| compound | symmetry | case | method | remark | transverse ordinary magnetoresistance Δρ/ρ_0 (three-axis mean, B × mean free path = 100 T·nm) [%] | transverse ordinary magnetoresistance Δρ/ρ_0 (three-axis mean, B × mean free path = 1000 T·nm) [%] | ordinary (orbital) longitudinal magnetoresistance averaged over three axes at a field–mean-free-path product of 100 T nm [%] | ordinary (orbital) longitudinal magnetoresistance averaged over three axes at a field–mean-free-path product of 1000 T nm [%] |
|---|---|---|---|---|---|---|---|---|
| Ta₅Ge₃ | I4/mcm, No. 140 | cell and coordinates from the r²SCAN meta-GGA | HSE06 + Boltzmann transport with a constant mean free path | not checked against measurements | 5.0 | 89 | 2.6 | 38 |